First-principles data

LAK on r2SCAN geometries run on non-crystalline In-Zn oxide of metal composition In:Zn = 1:1, O atom (neighbours Zn at 1.99 Å (which has 4 O), Zn at 2.01 Å (4 O), Zn at 2.02 Å (3 O), In at 2.16 Å (6 O); 2.89 Å from the defect) at an O vacancy (charge +1; the missing O was bonded to 1 In and 2 Zn; nearest metals Zn at 1.7 Å, Zn at 1.9 Å, In at 2.4 Å, In at 3.4 Å and Zn at 3.6 Å) (remark: a learned potential made the glass; it may ionize in a larger cell; this form is never the stable one in HSE06) finished: site-projected s spin magnetisation (PAW sphere) = 0.004 electrons, p component of the local spin magnetization in the PAW sphere = 0.034 electrons
r2SCAN + T-matrix and Boltzmann transport run on bixbyite In2O3 in Ia-3, F on O's site, charge +1, no free-carrier scattering, 1e20 defects/cm³ (remark: this method missed its lab check on dopants that give free carriers; the defect's scattering is probably a little low; the change in the bonds probably reaches beyond the atoms calculated) finished: loss of lattice thermal conductivity (LTC) at 300 K = 2.7 %, additional thermal resistivity at 300 K = 2.1 m K/kW
HSE06 run on alpha-quartz silica, F_O–H_i pair, charge -1, spin 1/2, about C1 symmetry, nucleus: O with 2 Si at 1.61 to 1.65 Å, 1.65 Å from the atom with the most spin (remark: this charge is never the stable one) finished: integrated p spin density inside the atomic PAW sphere = 0.009 electrons
RPBE on rescaled rev-vdW-DF2 geometries run on Al in place of one Co atom 0.7 Å below the Si-terminated CoSi2(111) surface, Al relaxes off the site (remark: the same calculation in rev-vdW-DF2 missed its lab check on pure metals; the thin clean slab is slightly more stable with its upper planes slid) finished: energy to replace one cobalt atom with aluminum, using solid aluminum and ferromagnetic solid cobalt as reservoirs = 1.13 eV, segregation energy relative to the equivalent site 3.8 Å below the surface (negative if this site is favored) = -1.19 eV
PBEsol run on adsorbed Ru monomer on Ti(0001) stretched biaxially by 1.5% finished: d_min(adatom–Ti) at the lowest-energy adsorption site = 2.32 Å, z_ad − z_top(clean) at the lowest-energy site = 1.54 Å, abs(m_s) of the adatom from Hirshfeld partitioning, lowest-energy adsorption site = 0.00 Bohr magnetons
PBE0-D3(BJ) run on gas-phase reaction Al(OEt)3 + H2S → Al(OEt)2(SH) + EtOH (remark: not checked against measurements) finished: enthalpy of reaction at 298 K = 15.4 kJ/mol, reaction entropy change at 298 K, 1 bar = 30 J/(mol K)
one-shot HSE06 on r2SCAN+rVV10 orbitals and geometries run on substrate-free HfO2 film 8 cation layers thick, cut parallel to the (011) plane of the antipolar Pbca crystal, indexed with a = 10.0 Å, b = 5.2 Å, c = 5.0 Å, no adsorbates (remark: this method missed its lab check; the k-mesh can miss a band edge) finished: IE from the bulk valence band edge (two-face mean) = 7.76 eV
harmonic transition-state theory on rev-vdW-DF2 run on the reaction CHCCHCHC* → CHCCH* + CHC* on Cu(111) (remark: this method missed its lab check on barriers) finished: log10(k_f/s⁻¹) at 200 °C = -3.5, log10(k_f/s⁻¹) at 300 °C = -0.4, log10(k_f/s⁻¹) at 400 °C = 1.8, log10 of the site-normalized backward rate constant in s⁻¹ at unit coverages, 300 °C = 7.4
r2SCAN-D4//ωB97X-D3(BJ) run on gas-phase dissociation SiMeF → SiF + CH3 (remark: not checked against measurements) finished: bond dissociation energy at 0 K = 2.99 eV
binary-encounter-Bethe (BEB) theory on Hartree-Fock orbitals with an ωB97M-V threshold run on gaseous GeMe2(OMe), name: methoxodimethylgermanium (remark: not checked against measurements) finished: total cross section for ionization by electron impact at 50 eV = 12.7 Å², total cross section for ionization by electron impact at 70 eV = 13.5 Å², total cross section for ionization by electron impact at 100 eV = 13.1 Å², total cross section for ionization by electron impact at 200 eV = 10.4 Å², total cross section for ionization by electron impact at 500 eV = 6.08 Å², total cross section for ionization by electron impact at 1000 eV = 3.68 Å²
ωB97M-V/C-PCM//B3LYP-D4 run on Si–O bond cleavage in SiF3-OSiH3 (SiO2 cluster model) by two HF molecules in aqueous solution, associative mechanism, 3 additional explicit waters, preformed etchant complex at 1 mol/L (remark: this method missed its lab check) finished: Gibbs energy ΔG of the post-reactive complex relative to the reactants at infinite separation (25 °C) = 13.8 kJ/mol
r2SCAN-D4//ωB97X-D3(BJ) run on dipolar dissociation (DD) channel e⁻ + CCl2Br → Br⁻ + [CCl2]⁺ + e⁻ (gas phase) (remark: not checked against measurements) finished: E_th (thermochemical, 0 K) = 8.02 eV
r2SCAN with HSE06 band edges run on rutile (titanium dioxide), La_Ti, under the most favourable growth conditions for the dopant, Δμ_La = -8.51 eV and Δμ_Ti = -7.76 eV relative to the elemental phases (remark: not converged with the cell's size; not checked against measurements) finished: formation energy at the VBM for charge state +1 = 3.28 eV, formation energy at the VBM for charge state -1 = 4.85 eV, defect formation energy E^f for a mid-gap Fermi level = 3.17 eV
RPBE//r2SCAN+rVV10 run on bulk solid ScF3 in Pm-3m, etch reaction ScF3(s) + 3 HBr(g) → ScBr3(g) + 3 HF(g) (remark: only r2SCAN+rVV10 has a lab check's verdict) finished: overall reaction energy per removed atom = 2.92 eV
ωB97X-D3(BJ) run on gaseous GeEt3, name: triethylgermanium finished: Ge–C interatomic distance (central atom to ligand) = 1.974 Å, θ(C–Ge–C) = 109 °
DD-RSH-CAM run on zinc-blende boron phosphide, Ni_B (remark: this method missed its lab check) finished: highest stable defect charge state = 1 e, lowest stable charge state = -1 e